Calculated properties

- monoclinic NiCo₂TiSi₂ (space group P2₁/m), neutral C interstitial defect, pure-element reservoirs, 24-atom supercell: AM05 (remark: doubtful: it includes the strain energy of another functional's geometry) energy of formation 0.72 eV
- YBiO2F2 (space group P-4m2), neutral O interstitial, 24-atom cell, from the pure elements: r2SCAN meta-GGA energy of formation 1.19 eV
- trigonal AlIn₂N₃ (space group P3m1), neutral In vacancy (site 2 of 4), pure-element reservoirs, 36-atom supercell: r2SCAN meta-GGA energy of formation 6.32 eV
- Ba2SiS4 (space group P21/m), neutral S vacancy (site 1 of 3), 28-atom cell, from the pure elements: HSE06 hybrid DFT (remark: doubtful: it includes the strain energy of another functional's geometry) energy of formation 3.10 eV
- Hf8C3N3S2 (space group P-3m1), neutral N vacancy (site 2 of 2), 48-atom cell, from the pure elements: r2SCAN+D3(BJ) energy of formation 3.66 eV
- tetragonal Al₃Ga₄ZnSr₂ (space group P4̄m2), neutral Ga vacancy (site 3 of 3), pure-element reservoirs, 30-atom supercell: r2SCAN+SOC (remark: doubtful: it includes the strain energy of another functional's geometry) energy of formation 1.85 eV
- rhombohedral ZrAl₂PbO₆ (space group R3), neutral antisite Zr on the Pb sublattice, pure-element reservoirs, 70-atom supercell: HSE06 hybrid DFT (remark: doubtful: it includes the strain energy of another functional's geometry) energy of formation -1.23 eV
- trigonal Bi₃Ca₉N₂ (space group P3̄m1), neutral C interstitial defect, pure-element reservoirs, 28-atom supercell: SCAN+rVV10 (remark: doubtful: it includes the strain energy of another functional's geometry) energy of formation -0.69 eV
- orthorhombic Ca₅Si₂Bi (space group Fmmm), neutral antisite Bi on the Ca sublattice (9-fold site), pure-element reservoirs, 32-atom supercell: PET-OMat-S (machine-learned potential) energy of formation 0.95 eV
- orthorhombic InSr₅Ge₂ (space group Fmmm), neutral Sr vacancy (14-fold site), pure-element reservoirs, 32-atom supercell: rev-vdW-DF2 (remark: doubtful: it includes the strain energy of another functional's geometry) energy of formation 1.54 eV
- orthorhombic Al₁₂RhRu (space group Amm2), neutral Rh vacancy, pure-element reservoirs, 56-atom supercell: PET-MAD-S 1.6 (machine-learned potential) energy of formation 4.00 eV
- Hf2TiGeO8 (space group P2/m), neutral O vacancy (next to 1 Ge and 2 Hf), 24-atom cell, from the pure elements: WC (remark: doubtful: it includes the strain energy of another functional's geometry) energy of formation 5.07 eV
- orthorhombic ZrSb (space group Cmcm), neutral H interstitial defect, supercell of 36 atoms, under antimony-rich conditions: r2SCAN+D3(BJ)-ATM (remark: doubtful: it includes the strain energy of another functional's geometry) energy of formation -1.09 eV
- cubic InCuAgY (space group F4̄3m), neutral antisite Cu on the Y sublattice, pure-element reservoirs, 32-atom supercell: r2SCAN+D3(BJ)-ATM energy of formation 2.38 eV
- SrLaPt2P2 (space group P63/mmc), neutral P-on-Pt antisite, 36-atom cell, from the pure elements: r2SCAN meta-GGA energy of formation 1.54 eV
- monoclinic Zr₄Hf₃N₇ (space group C2/m), neutral C interstitial defect, pure-element reservoirs, 42-atom supercell: DFT-LDA (remark: doubtful: it includes the strain energy of another functional's geometry) energy of formation 3.77 eV
- tetragonal Pt₄Ru (space group I4/m), neutral Pt vacancy, supercell of 30 atoms, under platinum-rich conditions: SevenNet-l3i5 (machine-learned potential) energy of formation 0.97 eV
- orthorhombic HgKC₂N₂I (space group Cmcm), neutral I vacancy, pure-element reservoirs, 28-atom supercell: vdW-DF3-opt1 (remark: doubtful: it includes the strain energy of another functional's geometry) energy of formation 3.09 eV
- rhombohedral AuRh₃Y₂ (space group R3̄m), neutral antisite Y on the Rh sublattice, pure-element reservoirs, 24-atom supercell: HSE06 hybrid DFT (remark: doubtful: it includes the strain energy of another functional's geometry) energy of formation 1.14 eV
- Hf4SnC2As (space group P-6m2), neutral As vacancy, 32-atom cell, from the pure elements: DFT (PBEsol) energy of formation 2.74 eV
- tetragonal Au₂GdSi₂ (space group P4/nmm), neutral Si vacancy (5-fold site), pure-element reservoirs, 30-atom supercell: PET-OMat-S (machine-learned potential) energy of formation 1.21 eV
- tetragonal ordered AgBr₀.₇₅I₀.₂₅ (space group I4̄2m), neutral Br vacancy (site 1 of 2), pure-element reservoirs, 32-atom supercell: HSE06 hybrid DFT (remark: doubtful: it includes the strain energy of another functional's geometry) energy of formation 3.18 eV
- monoclinic Zr₄SiC₂ (space group P2₁/m), neutral Zr vacancy (16-fold site), pure-element reservoirs, 28-atom supercell: r2SCAN+D3(BJ)-ATM energy of formation 4.41 eV
- tetragonal Al₄InAu₃Ca₂ (space group P4̄m2), neutral Au vacancy (4-fold site), pure-element reservoirs, 30-atom supercell: PET-OMat-S (machine-learned potential) energy of formation 1.72 eV
- TaHf₂SSe₅, neutral antisite S on the Se sublattice (site 2 of 5) in a sheet, pure-element reservoirs, 27-atom supercell: DFT (PBEsol) energy of formation -0.42 eV
- tetragonal AlPt₃Ca₂Ge₄ (space group P4̄m2), neutral H interstitial defect, pure-element reservoirs, 30-atom supercell: HSE06 hybrid DFT (remark: doubtful: it includes the strain energy of another functional's geometry) energy of formation 0.42 eV
- tetragonal Pd₂Rh₅Ru (space group I4/mmm), neutral Pd vacancy, pure-element reservoirs, 32-atom supercell: DFT (PBEsol) energy of formation 1.84 eV
- Sn3Te4 (space group R-3m), neutral Ne interstitial, 28-atom cell, Sn-rich: MS2 (remark: doubtful: it includes the strain energy of another functional's geometry) energy of formation 0.52 eV
- tetragonal PtRhIr₂ (space group P4/mmm), neutral antisite Pt on the Ir sublattice, pure-element reservoirs, 32-atom supercell: MACE-MPA-0 (machine-learned potential) energy of formation -0.12 eV
- MoCuAl10 (space group P-1), neutral Al vacancy (next to 10 Al, 1 Cu and 1 Mo), 36-atom cell, from the pure elements: DFT (PBEsol) energy of formation 0.41 eV
- rhombohedral NbHf₄CN₄ (space group R3m), neutral H interstitial defect, pure-element reservoirs, 30-atom supercell: HSE06 hybrid DFT (remark: doubtful: it includes the strain energy of another functional's geometry) energy of formation 1.43 eV
- La4PdSn3 (space group Pmm2), neutral Sn-on-La antisite (next to 2 La, 2 Pd and 5 Sn), 32-atom cell, from the pure elements: PET-OMAD-S (machine-learned potential) energy of formation 1.39 eV